First-principles data

Crystal  System  Theory  Remark  Result
Si4O5N2 on Si(001)  O atom (bonded to 2 Si at 1.61 to 1.62 Å with an angle of 148°; 3.0 Å from the defect's centre; 2.6 Å into the amorphous Si4O5N2 from the interface) at an N dangling bond (backed by two Si) with S in place of the N (charge 0; 4.8 Å into the amorphous Si4O5N2 from the interface) in a stack  PBEsol ΔSCF on HSE06 geometries  atoms' shifts narrowly missed their lab check; one small model of the interface  O 1s binding energy shift relative to the average inside the defect-free amorphous Si₄O₅N₂ -0.25 eV; O 1s binding energy shift due to initial-state effects, relative to the line averaged over the interior of the amorphous Si₄O₅N₂ before the defect is introduced -0.03 eV; screening contribution to the O 1s binding-energy shift with respect to the average inside the a-Si₄O₅N₂ without the defect -0.22 eV
a-InGaZnO (In:Ga:Zn = 5:1:3)  O atom (neighbours Zn at 1.88 Å (which has 4 O), Ga at 1.90 Å (4 O), Zn at 1.96 Å (4 O), Zn at 2.04 Å (4 O)), pristine structure from quench run 2  HSE06 ΔSCF on r²SCAN geometries  not checked against measurements; a learned potential made the glass  O 1s core-level binding energy shift relative to the O average in the defect-free film 0.81 eV
H-terminated Si(100)-(2×1) (one H per dimer atom)  O atom (in C7H7O; bonded to C, and to Si of the surface) of reacted benzaldehyde (turned into C7H7O (with H from the slab, on Si)), adsorbed at an areal density of 0.85/nm²  r²SCAN ΔSCF on r²SCAN+rVV10 geometries  not checked against measurements; other products may be lower  core-level O 1s binding-energy shift (relative to O bonded to C in gaseous benzaldehyde) -1.10 eV; initial-state part of the O 1s shift (relative to O bonded to C in gaseous benzaldehyde) 0.51 eV; final-state (screening) part of the O 1s shift (relative to O bonded to C in gaseous benzaldehyde) -1.61 eV
o-HfO₂(100)/a-SiO₂ heterostructure  O atom (bonded to 2 Si at 1.60 to 1.61 Å with an angle of 151°; 5.5 Å from the defect's centre; 3.6 Å into the amorphous SiO2 from the interface) at interstitial O (charge 0; 6.2 Å into the amorphous SiO2 from the interface) in a stack  HSE06 ΔSCF  atoms' shifts narrowly missed their lab check; one small model of the interface; includes this model's interface dipole  core-level O 1s binding-energy shift (relative to the mean line inside the orthorhombic HfO2 without the defect) 1.90 eV